At the GLLB-SC level, stishovite (silicon(IV) oxide) in #136 (-1.2% uniaxial deformation along [110]) shows a hole eff. mass (directional harmonic avg.) of 1.417 m_e. According to SCAN, S3 Sr4 Te1 in #221 has a hole eff. mass (directional harmonic avg.) of 0.466 m_e, a highest Γ-point phonon frequency of the simulation cell of 187.7 cm-1 and a ΔE_mix vs. Fm-3m SrS and Fm-3m SrTe of 87.62 meV/atom.